DFT-r2SCAN gives Sr2PtZn (Amm2) an intrinsic resistivity at 300 K of 21.0 uOhm cm.